DFT results

At the LDA level, CoNi2Sb8 (P-1, #2) shows a density of states within about 0.4 eV of the Fermi level of 0.483 states/eV per atom.
At the PET-OMat-S (machine-learned potential) level, LaCoH6 (R-3m, #166) shows a shear modulus (Hill average) of 44.59 GPa, a Young's modulus (Hill average) of 109.8 GPa, an elastic constant C11 of 147.8 GPa, an elastic constant C12 of 36.58 GPa, an elastic constant C13 of 33.46 GPa and an elastic constant C33 of 115.5 GPa.
At the SG4 level, LuHfIn (P4/nmm) shows a formation energy of -0.23 eV/atom.
At the r²SCAN level, IrPd5Si3 (I-4m2) shows a volume of 15.1 Å³/atom.
At the HSE level, Pb2GeS4 (P21/m) shows a formation energy of -0.48 eV/atom.
According to CAM-B3LYP, Al2PSb (Pmc21, #26) has a computed band gap of 4.15 eV.
At the HSE level, Sr2LuIn3O8 (R-3m, #166) shows a density of 6.368 g/cm³, a mean distance to the nearest neighbour of 2.232 Å, a lattice constant a of 6.711 Å, a lattice constant c of 16.50 Å and a mean distance from the Lu site to its 6 nearest neighbours of 2.243 Å.
At the SCAN+rVV10 level, RbMnS2 (I-4m2, #119) (remark: not the ground state) shows a computed band gap of 0.00 eV.
According to HSE, SrBi2TiO6 (R3, #146) has a volume of 15.0 Å³/atom.
According to PET-MAD-S 1.6 (machine-learned potential), Zr4Ru2NiGa (R-3m) has a volume of 17.5 Å³/atom.
According to GGA-PBEsol, Rb4Te3Se (Pm) has a volume of 36.7 Å³/atom.
At the GGA-PBEsol level, Mn2NiPdAl4 (Pmmm, #47) ((001) in-plane biaxial strain of +4.5%) shows a net magnetic moment of 0.56 μB/atom.
According to r²SCAN, TiNiAl3 (P3m1, #156) has a reflectance at 589 nm of 43.95 %, a refractive index at 589 nm of 2.683, an extinction coefficient at 589 nm of 2.362, a refractive index at 193 nm of 1.333 and an extinction coefficient at 193 nm of 2.615.
At the optPBE-vdW level, Pb2HgSTeSe (Cm) shows a formation energy of -0.35 eV/atom.
At the LDA level, Co2AlCu (P4mm, #99) shows an orbital moment of the most magnetic element of 0.055 μB.
According to GGA-PBEsol, Hf2VS2Se4 (P-3m1, #164) (+1.6% [0001] uniaxial strain) has a density of states within about 0.2 eV of the Fermi level of 0.226 states/eV per atom, a spin polarisation near the Fermi level of 77.60 % and a largest spin moment on one atom of 1.485 μB.
When unstrained AlP (F-43m) is measured, the smallest direct gap is 3.6 eV (298 K). At the HSE level, 2H-AlP ((0001) in-plane biaxial strain of -1.5%) shows a computed smallest direct gap of 3.516 eV.
At the r²SCAN level, AgCu (P21/m, #11) (+1.5% [001] uniaxial strain) shows a longest distance from Cu to its first shell of neighbours of 3.114 Å and a mean transverse strain of -0.525 %.
At the SG4 level, AuVTe2 (R-3m, #166) (at 15 GPa) (remark: doubtful) shows a mean Fermi velocity of 2.899 10⁵ m/s.
Experiment gives MgO (Fm-3m) a density of 3.58 g/cm³ (Irtran 5) and a = 4.2 Å (periclase, fully sintered). At the rVV10 level, periclase (MgO) shows a density of 3.482 g/cm³, a mean distance to the nearest neighbour of 2.126 Å, a lattice constant a of 4.252 Å and a mean distance from the Mg site to its 4 nearest neighbours of 2.126 Å.
At the r²SCAN level, TiAg2Al (P4/mmm, #123) shows a volume of 16.6 Å³/atom.
According to SevenNet-l3i5 (machine-learned potential), Co5Al3 (Cmmm) has a shear modulus (Hill average) of 79.51 GPa, a Young's modulus (Hill average) of 211.5 GPa, a Poisson's ratio (Hill average) of 0.330, a longitudinal speed of sound in a polycrystal of 6.794 km/s, a transverse speed of sound in a polycrystal of 3.424 km/s and an elastic Debye temperature of 506.4 K.
At the GGA-PBEsol level, NbMo7 (P4/mmm, #123) (at 10 GPa) shows a density of states within about 0.2 eV of the Fermi level of 0.532 states/eV per atom.
According to r²SCAN, Mg2Cu2PAs (P-6m2, #187) has a reflectance at 589 nm of 46.47 %, a refractive index at 589 nm of 4.061, an extinction coefficient at 589 nm of 2.175, a refractive index at 193 nm of 1.494 and an extinction coefficient at 193 nm of 2.118.
According to HSE, Pb2ZnO2Cl2 (C2/m, #12) (fixed Sn2ZnO2Cl2 cell) has a computed smallest direct gap of 3.826 eV.
According to GGA-PBEsol, LuSiO (R-3m) has a hole mass (harmonic mean over directions) of 0.544 m_e.
According to GGA-PBEsol, C16H30Si2 (P-1) (at 1.5 GPa) (remark: doubtful) has a mean electron effective mass of 4.10 m_e.
At the PET-OMat-S (machine-learned potential) level, FeCo2PtNi4 (Pmmm) shows a volume of 11.6 Å³/atom.
According to r²SCAN+D3(BJ), C28H12F4N4O2S2 (P-1, #2) (at 3 GPa) (remark: without LO-TO splitting) has a highest zone-center phonon frequency of 3231 cm-1.
At the r²SCAN level, Cu5Zn4In (P4/mmm, #123) (+1.6% [110] uniaxial strain) shows a lattice constant a of 3.053 Å, a lattice constant c of 14.31 Å, a density of 8.641 g/cm³, a mean distance to the nearest neighbour of 2.558 Å, a shortest distance from In to its first shell of neighbours of 2.772 Å and a longest distance from In to its first shell of neighbours of 3.080 Å.
According to r²SCAN, Ge5C7 (Cm) (-2.4% biaxial strain in the (001) plane) has a longest distance from C to its first shell of neighbours of 1.976 Å and a strain normal to the (001) plane of 1.953 %.
According to CHGNet 0.3.0+D3(BJ) (machine-learned potential), Sr3Al3Si2SbO14 (P321, #150) (remark: without LO-TO splitting) has a highest zone-center phonon frequency of 927 cm-1.